DFT results

B3LYP-D4/C-PCM gives the cleavage of the Si–N bond in the silicon nitride model cluster Si(NHSiH<sub>3</sub>)<sub>2</sub>F-NHSiH<sub>3</sub> by aqueous OH⁻ in the presence of N(CH<sub>3</sub>)<sub>4</sub>⁺ (3 more waters included explicitly, 1 mol dm⁻³ etchant with its components already associated, proceeds associatively) (remark: this method missed its lab check; ωB97M-V's Si-N barriers are far below those from measured etch rates) a ΔG at 25 °C from the lower to the upper of the two points defining the ωB97M-V barrier of 33.1 kJ/mol.

HSE06 on r2SCAN geometries gives an In atom (bonded to 6 O; 3.02 Å from the defect) at interstitial H (charge -1; as a hydroxyl; nearest metals Zn at 2.3 Å, In at 2.5 Å, In at 2.6 Å, In at 3.0 Å and Ga at 3.5 Å) in amorphous InGaZnO4 of low density (5.53 g/cm³) (remark: such values missed their lab check, which had only other elements; a learned potential made the glass; metals trap two of the electrons, and in HSE06 such forms are almost never as stable as charge +1; includes a lasting rearrangement of the glass) an indium-115 quadrupolar coupling C_Q of 150 MHz.

rev-vdW-DF2 gives CH<sub>3</sub>CH<sub>2</sub>CH<sub>3</sub>/HfN(100) with mixed Hf/N termination (remark: the program warned about an electronic state) a C–C bond distance in the adsorbate of 1.53 angstrom.

r2SCAN+rVV10 predicts that Rh adatom at a close-packed Ir(100) step (remark: this method missed its lab check on metal adatoms) has an E<sub>ad</sub> at the lower side of the step edge (isolated-atom reference, negative = stable) of -6.004 eV.

ωB97X-D3(BJ) predicts that gaseous CoF (name: cobalt monofluoride) (remark: a ground state's spin is unsure) has a Co Hirshfeld charge of 0.35 e, a F Hirshfeld charge of -0.35 e, an unpaired spin population on cobalt from Hirshfeld analysis of 1.91 and an unpaired spin population on fluorine from Hirshfeld analysis of 0.09.

HSE06 ΔSCF on r2SCAN+rVV10 geometries predicts that a surface Al atom (bonded to 3 N, and to F of the adsorbate; 1.9 Å below the adsorbate-free surface's top heavy atom) beside reacted HF (split into F (on Al) and H (on N)) on NH<sub>2</sub>/NH<sub>3</sub>-terminated AlN(0001) (3:1, one adsorbate on each top Al atom) (1.00 nm⁻² coverage) (remark: its lab check passed, but had no case like this; the slab has an unscreened polarization field; the slab's own field lowers the top's lines by roughly 0.55 eV against the substrate's; its calibration, in a metal, may not carry over; other products may be lower) has an Al 2p3/2 core ionization energy (relative to the vacuum level of the surface with no adsorbate, calibrated using one experimental peak) of 77.39 eV.

DD-PBE0 gives F_O in amorphous In-Ga-Zn-O (In:Ga:Zn = 2:2:1) (mean over sites, E<sub>F</sub> = E<sub>c</sub>, versus ½F<sub>2</sub> and ½O<sub>2</sub>) (remark: a learned potential made the glass; not checked against measurements; some sites trap no further electrons; some of its traps are shallow in r2SCAN, and may ionise in a larger cell) an energy required to form the defect in charge state -1 of 0.05 eV.

HSE06 ΔSCF on r2SCAN+rVV10 geometries predicts that a surface Mg atom (bonded to 5 O, and to F of the adsorbate; 1.1 Å below the adsorbate-free surface's top heavy atom; one of 3 alike) beside reacted HF (split into F (on Mg) and H2O (with OH from the slab, with no bond to the surface)) on OH-terminated MgO(111) with a bridging OH density of 13.1 nm⁻² (1.09 nm⁻² coverage) (remark: its lab check passed, but had no case like this; other products may be lower) has a Mg 2p3/2 binding energy shift relative to the substrate peak of 0.31 eV.

ωB97X-D3(BJ) predicts that gaseous AlMe2(SiCl3) (name: dimethyl(trichlorosilyl)aluminium) has an Al Hirshfeld charge of 0.52 e, a Hirshfeld group charge of each methyl ligand of -0.16 e and a Hirshfeld charge on the trichlorosilyl ligand of -0.20 e.

r²SCAN gives NiAs-type niobium monosulfide (P6<sub>3</sub>/mmc) (structure optimized with r2SCAN) (remark: the lattice has imaginary phonons at 295 K in one or more functionals) a ballistic conductance per unit area across the (0001) plane of 0.908 ×10¹⁵ S/m², a ballistic conductance per unit area across the (10-10) plane of 0.971 ×10¹⁵ S/m², a ballistic conductance per unit area across the (11-20) plane of 0.969 ×10¹⁵ S/m² and a ballistic conductance per unit area across the (10-11) plane of 0.964 ×10¹⁵ S/m².

transition-state theory on HSE06-D3(BJ)//r2SCAN+rVV10 gives trichloro(cyclopentadienyl)hafnium adsorbed on amorphous Si<sub>3</sub>N<sub>4</sub> with 4.3×10¹⁴ cm⁻² NH<sub>2</sub> and 4.3×10¹⁴ cm⁻² NH (A = 1.16 nm², P = 10 Pa) (remark: not checked against measurements; one patch of a glass that a learned potential made; the slab has a lower form) a log10 of the equilibrium fractional coverage by the intact molecule at 250 °C, ignoring reactions of -0.6.

r2SCAN ΔSCF on r2SCAN+rVV10 geometries predicts that a C atom (bonded to 2 H and 2 C) of intact adsorbed EtCOOH on TiN(100) (clean surface) (0.86 nm⁻² coverage) (remark: not checked against measurements; at best metastable, as a reacted form is lower) has an initial-state part of the C 1s shift (relative to C bonded to 2 H and 2 C in gaseous EtCOOH, after adding the adsorbate-free surface's work function) of 0.23 eV.

rev-vdW-DF2//r2SCAN+rVV10 predicts that the reaction SiHCl(g) → SiHCl* (addition to dangling bonds; the Si atom bridges the two sites) at the two atoms of one dimer (bare Ge and bare Ge) on Si(001)-(2×1) with all other surface sites capped by H (A = 2.36 nm² per surface cell) (remark: not checked against measurements; other bonds change too) has an energy change on going from the separated reactants to the product of -1.78 eV.

LAK on r2SCAN geometries predicts that an In atom (bonded to 6 O; 3.91 Å from the defect) (the higher in coupling of 2 such) at an O vacancy holding two H (charge 0; as two H on metals; the missing O was bonded to 4 In and 1 Zn; nearest metals Zn at 1.7 Å, In at 2.4 Å, In at 2.6 Å, In at 2.7 Å and In at 2.7 Å) in amorphous In-Zn oxide (In:Zn = 5:1) (remark: such values missed their lab check, which had only other elements; a learned potential made the glass) has an indium-115 quadrupolar coupling C_Q of 227 MHz.

PBEsol gives tetragonal (P42/nmc) ZrO2 with Ni on 3.12% of the cation sites and compensating vacancies on 1.56% of the O sites (stress-free, one quasi-random Zr31NiO63 cell) (remark: not checked against measurements) a mean high-frequency relative permittivity of 5.62.

r2SCAN+rVV10 gives perovskite SrTiO3 with 4 Ca for Sr in 8 formula units (one quasi-random cell, (110) film clamped to the lattice of SrRuO3, space group P1, pseudocubic axes a ≤ b) (remark: not checked against measurements; the perovskite cell's tilts and polarity may come from its cation order; functionals give different space groups; for one orientation of the dopants) an average cation–anion–cation bond angle between linked octahedra of 161.2 ° and a maximum absolute deviation of the lattice angles α, β, γ from 90° of 0.9 °.